## Sb2SSe2 (space group R-3m)
LDA results
polycrystalline shear modulus in the Voigt-Reuss-Hill approximation: 29.53 GPa
polycrystalline Young's modulus (Hill): 73.55 GPa
C11: 106.3 GPa
C12: 28.95 GPa
C13: 31.00 GPa
C33: 56.68 GPa

## Al2Ga2In2PN5 (space group C2)
PET-OMat-S (machine-learned potential) results
polycrystalline shear modulus in the Voigt-Reuss-Hill approximation: 70.80 GPa
polycrystalline Young's modulus (Hill): 180.3 GPa
frequency of the highest optical mode at Γ in the computed cell: 658.4 cm^-1
energy relative to the composition-weighted average of InGaAlN3 and InGaAlP3 in their Pmm2 forms: 105.4 meV per atom
Poisson's ratio (Voigt–Reuss–Hill average): 0.274
Vickers hardness predicted by an empirical model: 10.69 GPa

## PbCs2F6 (space group P-3m1)
PBEsol results
polycrystalline shear modulus in the Voigt-Reuss-Hill approximation: 10.06 GPa
polycrystalline Young's modulus (Hill): 26.14 GPa
C11: 38.70 GPa
C12: 16.73 GPa
C13: 14.61 GPa

## Be2In4SiGeN8 (space group Amm2)
SevenNet-0 (machine-learned potential) results
polycrystalline shear modulus in the Voigt-Reuss-Hill approximation: 68.98 GPa
polycrystalline Young's modulus (Hill): 179.3 GPa
frequency of the highest optical mode at Γ in the computed cell: 685.8 cm^-1
energy relative to the composition-weighted average of BeIn2SiN4 and BeIn2GeN4 in their I-42m forms: 2.565 meV per atom
Poisson's ratio (Voigt–Reuss–Hill average): 0.300
polycrystalline longitudinal sound velocity: 6.439 km s⁻¹

## Mg3CaF8 (space group Immm)
PBEsol results
polycrystalline shear modulus in the Voigt-Reuss-Hill approximation: 37.56 GPa
polycrystalline Young's modulus (Hill): 98.65 GPa
energy relative to the composition-weighted average of MgF2 and CaF2 in their P42/mnm forms: 27.73 meV per atom
Poisson's ratio (Voigt–Reuss–Hill average): 0.313
polycrystalline longitudinal sound velocity: 6.759 km s⁻¹
transverse acoustic velocity v_T in polycrystalline form: 3.526 km s⁻¹

## Sn4MoRe3W4 (space group Amm2)
SevenNet-l3i5 (machine-learned potential) results
polycrystalline shear modulus in the Voigt-Reuss-Hill approximation: 37.11 GPa
polycrystalline Young's modulus (Hill): 103.0 GPa
frequency of the highest optical mode at Γ in the computed cell: 188.9 cm^-1
energy relative to the composition-weighted average of WMoSn and WReSn in their I4/mmm forms: 32.37 meV per atom
Poisson's ratio (Voigt–Reuss–Hill average): 0.388
polycrystalline longitudinal sound velocity: 3.886 km s⁻¹

## SrCaMg8Ge6 (space group I4/mmm)
MACE-MPA-0 (machine-learned potential) results
polycrystalline shear modulus in the Voigt-Reuss-Hill approximation: 26.18 GPa
polycrystalline Young's modulus (Hill): 66.36 GPa
frequency of the highest optical mode at Γ in the computed cell: 264.0 cm^-1
energy relative to the composition-weighted average of SrMg4Ge3 and CaMg4Ge3 in their P4/mmm forms: 0.747 meV per atom
Poisson's ratio (Voigt–Reuss–Hill average): 0.267
polycrystalline longitudinal sound velocity: 4.863 km s⁻¹

## W2Se3Te (space group P2/m)
PET-OMAD-S+D3(BJ) (machine-learned potential) results
polycrystalline shear modulus in the Voigt-Reuss-Hill approximation: 48.19 GPa
polycrystalline Young's modulus (Hill): 118.1 GPa
Poisson's ratio (Voigt–Reuss–Hill average): 0.225

## PdK2H6 (space group Fm-3m)
HSE06 results
polycrystalline shear modulus in the Voigt-Reuss-Hill approximation: 9.14 GPa
polycrystalline Young's modulus (Hill): 23.04 GPa
C11: 28.13 GPa
C12: 10.01 GPa
C44: 9.19 GPa
Poisson's ratio (Voigt–Reuss–Hill average): 0.261

## BiSr4Li4Sb3 (space group I4mm)
PBEsol results
polycrystalline shear modulus in the Voigt-Reuss-Hill approximation: 24.60 GPa
polycrystalline Young's modulus (Hill): 59.73 GPa
frequency of the highest optical mode at Γ in the computed cell: 355.2 cm^-1
energy relative to the composition-weighted average of LiSrBi and LiSrSb in their P4/nmm forms: 1.351 meV per atom
Poisson's ratio (Voigt–Reuss–Hill average): 0.214
polycrystalline longitudinal sound velocity: 3.741 km s⁻¹

## VZr2Ta3Hf3 (space group R3)
PET-OMat-S (machine-learned potential) results
polycrystalline shear modulus in the Voigt-Reuss-Hill approximation: 30.78 GPa
polycrystalline Young's modulus (Hill): 84.74 GPa
frequency of the highest optical mode at Γ in the computed cell: 186.1 cm^-1
energy relative to the composition-weighted average of HfTaZr and HfTaV in their P3m1 forms: -17.85 meV per atom
Poisson's ratio (Voigt–Reuss–Hill average): 0.377
polycrystalline longitudinal sound velocity: 3.595 km s⁻¹

## Rh6IrFe2 (space group C2/m)
MACE-MPA-0 (machine-learned potential) results
polycrystalline shear modulus in the Voigt-Reuss-Hill approximation: 114.9 GPa
polycrystalline Young's modulus (Hill): 297.6 GPa
Poisson's ratio (Voigt–Reuss–Hill average): 0.295
polycrystalline longitudinal sound velocity: 5.667 km s⁻¹
transverse acoustic velocity v_T in polycrystalline form: 3.055 km s⁻¹
θ_D^el: 423.2 K

## W3Fe (space group Fm-3m)
PET-OMat-S (machine-learned potential) results
polycrystalline shear modulus in the Voigt-Reuss-Hill approximation: 80.74 GPa
polycrystalline Young's modulus (Hill): 217.9 GPa
C11: 305.7 GPa
C12: 208.9 GPa
C44: 113.8 GPa
Poisson's ratio (Voigt–Reuss–Hill average): 0.349

## Bi4CdMg3Na2Rb2 (space group Fmm2)
PBEsol results
polycrystalline shear modulus in the Voigt-Reuss-Hill approximation: 9.33 GPa
polycrystalline Young's modulus (Hill): 23.71 GPa
frequency of the highest optical mode at Γ in the computed cell: 251.0 cm^-1
energy relative to the composition-weighted average of RbNaMg2Bi2 and RbNaCd2Bi2 in their P4mm forms: -3.860 meV per atom
Poisson's ratio (Voigt–Reuss–Hill average): 0.270
polycrystalline longitudinal sound velocity: 2.387 km s⁻¹

## RhIr2Cr (space group I-4m2)
MACE-MPA-0 (machine-learned potential) results
polycrystalline shear modulus in the Voigt-Reuss-Hill approximation: 187.3 GPa
polycrystalline Young's modulus (Hill): 466.4 GPa
C11: 498.2 GPa
C12: 224.9 GPa
C13: 194.9 GPa
C33: 513.4 GPa

## GaAlCo12Ta2 (space group I4/mmm)
SevenNet-0 (machine-learned potential) results
polycrystalline shear modulus in the Voigt-Reuss-Hill approximation: 64.14 GPa
polycrystalline Young's modulus (Hill): 174.1 GPa
frequency of the highest optical mode at Γ in the computed cell: 335.1 cm^-1
energy relative to the composition-weighted average of TaCo6Ga and TaCo6Al in their P4/mmm forms: -3.121 meV per atom
Poisson's ratio (Voigt–Reuss–Hill average): 0.357
polycrystalline longitudinal sound velocity: 5.292 km s⁻¹

## Pt4Sr3BaTe4 (space group C2/m)
PBEsol results
polycrystalline shear modulus in the Voigt-Reuss-Hill approximation: 27.63 GPa
polycrystalline Young's modulus (Hill): 72.86 GPa
frequency of the highest optical mode at Γ in the computed cell: 175.6 cm^-1
energy relative to the composition-weighted average of BaPtTe and SrPtTe in their P63/mmc forms: 3.780 meV per atom
Poisson's ratio (Voigt–Reuss–Hill average): 0.319
polycrystalline longitudinal sound velocity: 3.419 km s⁻¹

## Ga5NiIr6 (space group Immm)
r2SCAN results
remark: doubtful
polycrystalline shear modulus in the Voigt-Reuss-Hill approximation: 90.86 GPa
polycrystalline Young's modulus (Hill): 243.1 GPa
Poisson's ratio (Voigt–Reuss–Hill average): 0.338
polycrystalline longitudinal sound velocity: 4.835 km s⁻¹
transverse acoustic velocity v_T in polycrystalline form: 2.393 km s⁻¹
θ_D^el: 334.9 K

## La3Ag2Al7 (space group R-3m)
PET-OMAD-S (machine-learned potential) results
polycrystalline shear modulus in the Voigt-Reuss-Hill approximation: 31.96 GPa
polycrystalline Young's modulus (Hill): 83.13 GPa
C11: 109.1 GPa
C12: 58.73 GPa
C13: 34.39 GPa
C33: 153.7 GPa

## Hf4IrRh3As4 (space group P-43m)
PBEsol results
polycrystalline shear modulus in the Voigt-Reuss-Hill approximation: 61.76 GPa
polycrystalline Young's modulus (Hill): 165.4 GPa
frequency of the highest optical mode at Γ in the computed cell: 217.5 cm^-1
energy relative to the composition-weighted average of HfRhAs and HfIrAs in their F-43m forms: 0.606 meV per atom
Poisson's ratio (Voigt–Reuss–Hill average): 0.339
polycrystalline longitudinal sound velocity: 4.692 km s⁻¹

## LaCd3MgSr3 (space group I4/mmm)
PET-MAD-S 1.6 (machine-learned potential) results
polycrystalline shear modulus in the Voigt-Reuss-Hill approximation: 18.01 GPa
polycrystalline Young's modulus (Hill): 44.85 GPa
frequency of the highest optical mode at Γ in the computed cell: 182.8 cm^-1
energy relative to the composition-weighted average of Sr3Mg4La and Sr3Cd4La in their P4/mmm forms: -1.526 meV per atom
Poisson's ratio (Voigt–Reuss–Hill average): 0.245
polycrystalline longitudinal sound velocity: 3.308 km s⁻¹

## Zn6HgCdTe7Se (space group Cm)
MACE-MPA-0 (machine-learned potential) results
polycrystalline shear modulus in the Voigt-Reuss-Hill approximation: 18.47 GPa
polycrystalline Young's modulus (Hill): 48.55 GPa
frequency of the highest optical mode at Γ in the computed cell: 193.5 cm^-1
energy relative to the composition-weighted average of CdHgZn6Te8 and CdHgZn6Se8 in their Cm forms: 9.212 meV per atom
Poisson's ratio (Voigt–Reuss–Hill average): 0.314
polycrystalline longitudinal sound velocity: 3.469 km s⁻¹

## W3S7O2 (space group Cmmm)
PET-MAD-S 1.6 (machine-learned potential) results
polycrystalline shear modulus in the Voigt-Reuss-Hill approximation: 58.44 GPa
polycrystalline Young's modulus (Hill): 147.0 GPa
frequency of the highest optical mode at Γ in the computed cell: 757.1 cm^-1
Poisson's ratio (Voigt–Reuss–Hill average): 0.258
polycrystalline longitudinal sound velocity: 6.233 km s⁻¹
transverse acoustic velocity v_T in polycrystalline form: 3.562 km s⁻¹

## MgLaSc2Pd4 (space group R-3m)
PET-OMAD-S (machine-learned potential) results
polycrystalline shear modulus in the Voigt-Reuss-Hill approximation: 26.58 GPa
polycrystalline Young's modulus (Hill): 72.04 GPa
C11: 135.3 GPa
C12: 74.30 GPa
C13: 65.99 GPa
C33: 88.52 GPa

## Al2Ga3As4Sb (space group Cm)
PET-OMAD-S (machine-learned potential) results
polycrystalline shear modulus in the Voigt-Reuss-Hill approximation: 35.13 GPa
polycrystalline Young's modulus (Hill): 88.36 GPa
Poisson's ratio (Voigt–Reuss–Hill average): 0.258
Vickers hardness predicted by an empirical model: 5.304 GPa
polycrystalline longitudinal sound velocity: 4.757 km s⁻¹
transverse acoustic velocity v_T in polycrystalline form: 2.718 km s⁻¹

## WTi2Si2C5 (space group R3m)
PET-OMat-S (machine-learned potential) results
polycrystalline shear modulus in the Voigt-Reuss-Hill approximation: 62.68 GPa
polycrystalline Young's modulus (Hill): 168.8 GPa
C11: 303.1 GPa
C12: 117.4 GPa
C13: 111.7 GPa
C33: 367.0 GPa

## scheelite ZrGeO4
r2SCAN results
polycrystalline shear modulus in the Voigt-Reuss-Hill approximation: 98.05 GPa
polycrystalline Young's modulus (Hill): 257.3 GPa
C11: 420.8 GPa
C12: 179.7 GPa
C13: 140.1 GPa
C33: 320.9 GPa

## BiMg2Ba2AsH2 (space group P2_1/m)
PBEsol results
polycrystalline shear modulus in the Voigt-Reuss-Hill approximation: 23.26 GPa
polycrystalline Young's modulus (Hill): 56.95 GPa
frequency of the highest optical mode at Γ in the computed cell: 834.7 cm^-1
Poisson's ratio (Voigt–Reuss–Hill average): 0.224
polycrystalline longitudinal sound velocity: 3.506 km s⁻¹
transverse acoustic velocity v_T in polycrystalline form: 2.091 km s⁻¹

## CdZn4Se2Te3 (space group R3m)
PBEsol results
polycrystalline shear modulus in the Voigt-Reuss-Hill approximation: 22.03 GPa
polycrystalline Young's modulus (Hill): 57.86 GPa
C11: 83.92 GPa
C12: 34.91 GPa
C13: 32.42 GPa

## Ag3Ca3PSb2 (space group P-62m)
PET-OMat-S (machine-learned potential) results
polycrystalline shear modulus in the Voigt-Reuss-Hill approximation: 31.70 GPa
polycrystalline Young's modulus (Hill): 78.78 GPa
C11: 97.83 GPa
C12: 31.36 GPa
C13: 29.06 GPa
C33: 85.80 GPa

## Tl6AsPO8 (space group P3)
MACE-MPA-0 (machine-learned potential) results
polycrystalline shear modulus in the Voigt-Reuss-Hill approximation: 5.31 GPa
polycrystalline Young's modulus (Hill): 13.08 GPa
frequency of the highest optical mode at Γ in the computed cell: 922.2 cm^-1
energy relative to the composition-weighted average of Tl3PO4 and Tl3AsO4 in their P63 forms: 0.584 meV per atom
Poisson's ratio (Voigt–Reuss–Hill average): 0.231
polycrystalline longitudinal sound velocity: 1.533 km s⁻¹

## Al2Pt5Mg (space group I4/mmm)
MACE-MPA-0 (machine-learned potential) results
polycrystalline shear modulus in the Voigt-Reuss-Hill approximation: 70.34 GPa
polycrystalline Young's modulus (Hill): 185.8 GPa
C11: 256.6 GPa
C12: 128.7 GPa
C13: 141.4 GPa
C33: 218.7 GPa